Calculated properties

According to PBEsol ΔSCF on r²SCAN+rVV10 geometries, a C atom (in C8H21HfN2O2; bonded to 2 H, N and C; one of 2 alike) of the adsorbed product of the step O-Hf(NEtMe)3* + glycol → O-Hf(NEtMe)2(OCH2CH2OH)* + HNEtMe (earlier: Hf(NEtMe)4 binds at O-H and loses NEtMe as HNEtMe) on α-cristobalite SiO2(101) surface with 4.9 single silanol groups per nm² (coverage 0.61 per nm²) (remark: its lab check passed, but had no case like this; the product may have lower forms) has a C 1s core-level binding energy (CLBE, from the surface's pre-adsorption vacuum level, aligned to one measured peak) of 290.83 eV.